Simulation summary

W on Ga's site with added F near the interface of amorphous Al2O3 on amorphous InGaZnO4, 0.5 Å into the amorphous InGaZnO4 from interface 1; r²SCAN (remark: one site in one model; includes a wider rearrangement of the stack; not checked against measurements); F binding energy at fixed charge state q = +2 (free-atom reference, positive = bound) 5.61 eV; dissociation energy for release of a free F atom, EF = E_VBM of a-InGaZnO4 2.66 eV; binding energy Eb referenced to an isolated F atom, positive for a bound state, for the Fermi level at the middle of the amorphous InGaZnO4 band gap 3.41 eV; binding energy with respect to atomic F (positive = exothermic binding) at EF = EC of amorphous InGaZnO4 4.17 eV
Si dangling bond (backed by two Si and one Ge) with added F near the interface of HfO2/SiO2 on Si0.75Ge0.25(001) strained to Si, 0.5 Å into the Si0.75Ge0.25 from interface 1, its upper (001) face against SiO2; HISS (remark: one site in one model; the site was built around H, so may be tight; a lower structure may be missing; not checked against measurements); F binding energy at fixed charge state q = 0 (free-atom reference, positive = bound) 5.79 eV; binding energy with respect to free atomic fluorine (positive if favorable) for a Fermi level at the Si0.75Ge0.25 valence band edge 5.79 eV; energy released on binding a free F atom with the Fermi level in the middle of the Si0.75Ge0.25 band gap 5.79 eV; F binding energy relative to the gas-phase atom (positive when bound, electron chemical potential at the Si0.75Ge0.25 CBM) 5.51 eV
Al_Ga accompanied by added F near the interface of an a-SiO2 layer on a-InGaZnO4 (model #2), at a depth of 4.1 Å in amorphous InGaZnO4 from interface 1; HSE06 (remark: one site in one model; includes a wider rearrangement of the stack; not checked against measurements); dissociation energy for release of a free F atom, EF = E_VBM of a-InGaZnO4 3.24 eV; binding energy Eb referenced to an isolated F atom, positive for a bound state, for the Fermi level at the middle of the amorphous InGaZnO4 band gap 2.18 eV; binding energy with respect to atomic F (positive = exothermic binding) at EF = EC of amorphous InGaZnO4 3.49 eV
an O vacancy with added F near the interface of amorphous HfO2 on amorphous InGaZn4O7, 0.9 Å into the amorphous InGaZn4O7 from interface 2; HSE06 (remark: one site in one model; not checked against measurements); F binding energy at fixed charge state q = +1 (free-atom reference, positive = bound) 5.70 eV; binding energy with respect to atomic F (positive = exothermic binding) at EF = EC of amorphous InGaZn4O7 4.94 eV
an O vacancy with added F near the interface of amorphous HfO2 on amorphous In2O3, 5.4 Å into the amorphous HfO2 from interface 1; r²SCAN (remark: one site in one model; not checked against measurements); F binding energy at fixed charge state q = +1 (free-atom reference, positive = bound) 7.41 eV
undercoordinated C site (three Si neighbors, one dangling bond) to which F has been added near the boundary between SiO2 and the polar planes of 4H-SiC (model 3), distance from interface 2 0.9 Å, within 4H-SiC, (000-1) C-face in contact with SiO2; HSE06 (remark: one site in one model; the site was built around H, so may be tight; a lower structure may be missing; a nearby site is lower; a lower state of another sort isn't counted; includes a wider rearrangement of the stack; not checked against measurements); F binding energy Eb (free-atom reference, positive if bound, EF at the 4H-SiC CBM) 2.69 eV
V_O–F complex near the a-Al2O3/bixbyite In2O3(001) interface, at a depth of 1.9 Å in amorphous Al2O3 from interface 1; r²SCAN (remark: one site in one model; includes a wider rearrangement of the stack; a lower structure may be missing; not checked against measurements); binding energy with respect to free atomic fluorine (positive if bound) for EF at the valence band edge of bixbyite-type In2O3 3.09 eV; Eb vs. free F atom (EF = Ev + Eg/2 in bixbyite In2O3, > 0 if bound) 3.92 eV; energy released on binding a free F atom with the Fermi level at the bottom of the conduction band of bixbyite In2O3 4.76 eV
Si dangling bond (backed by three O) with added F near the interface of SiO2 on Si(110), at a depth of 4.3 Å in amorphous SiO2 from interface 2; HSE06 (remark: one site in one model; the site was built around H, so may be tight; a lower structure may be missing; not checked against measurements); F binding energy at fixed charge state q = 0 (free-atom reference, positive = bound) 6.91 eV; dissociation energy to release a free F atom with the Fermi level at the VBM of Si (positive if bound) 6.06 eV; binding energy referenced to a single F atom in vacuum (Fermi level midway between the Si VBM and CBM, positive for exothermic binding) 6.63 eV; E_bind (isolated F atom reference, EF = E_CBM(Si), > 0 if bound) 6.91 eV
an O vacancy with added F near the interface of amorphous HfO2 on amorphous In3GaZn2O8, 0.5 Å into the amorphous In3GaZn2O8 from interface 2; HSE06 (remark: one site in one model; the defect moves or rebonds away from this site; a lower structure may be missing; not checked against measurements); dissociation energy for release of a free F atom, EF = E_VBM of a-In3GaZn2O8 2.11 eV; binding energy Eb referenced to an isolated F atom, positive for a bound state, for the Fermi level at the middle of the amorphous In3GaZn2O8 band gap 3.24 eV; binding energy with respect to atomic F (positive = exothermic binding) at EF = EC of amorphous In3GaZn2O8 4.38 eV
an O vacancy with added F near the interface of amorphous HfO2 on amorphous InGa3Zn2O8, 2.5 Å into the amorphous InGa3Zn2O8 from interface 1; r²SCAN (remark: one site in one model; includes a wider rearrangement of the stack; a lower structure may be missing; not checked against measurements); dissociation energy for release of a free F atom, EF = E_VBM of a-InGa3Zn2O8 3.34 eV; binding energy Eb referenced to an isolated F atom, positive for a bound state, for the Fermi level at the middle of the amorphous InGa3Zn2O8 band gap 4.19 eV; binding energy with respect to atomic F (positive = exothermic binding) at EF = EC of amorphous InGa3Zn2O8 5.04 eV
a Ge dangling bond (backed by two Ge and one O) with added F near the interface of GeO2 on Ge(001), 0.8 Å into the Ge from interface 1; HISS (remark: one site in one model; the site was built around H, so may be tight; a lower structure may be missing; not checked against measurements); F binding energy at fixed charge state q = 0 (free-atom reference, positive = bound) 4.65 eV; dissociation energy to release a free F atom with the Fermi level at the VBM of Ge (positive if bound) 4.58 eV; binding energy referenced to a single F atom in vacuum (Fermi level midway between the Ge VBM and CBM, positive for exothermic binding) 4.65 eV; E_bind (isolated F atom reference, EF = E_CBM(Ge), > 0 if bound) 4.24 eV
O vacancy with added F near the interface of SiO2 on the polar faces of GaN, 0.7 Å into amorphous SiO2 from interface 1 (Ga face, (0001), of GaN); HISS (remark: one site in one model; not checked against measurements); F binding energy at fixed charge state q = +1 (free-atom reference, positive = bound) 6.86 eV; F binding energy at fixed charge state q = 0 (free-atom reference, positive = bound) 5.42 eV; F binding energy at fixed charge state q = -1 (free-atom reference, positive = bound) 5.17 eV; binding energy with respect to free atomic fluorine (positive if favorable) for a Fermi level at the GaN valence band edge 4.35 eV; energy released on binding a free F atom with the Fermi level in the middle of the GaN band gap 6.38 eV; F binding energy relative to the gas-phase atom (positive when bound, electron chemical potential at the GaN CBM) 5.23 eV